First-principles data

We ran ωB97X-D3(BJ) on the protonolysis reaction GeCl4(g) + HCOOH(g) → GeCl3OCHO(g) + HCl(g) and found that its S(products) − S(reactants) at 298 K and 1 bar is -6.4 J/(mol K) and its vibrational zero-point term in ΔrH is -11.3 kJ/mol.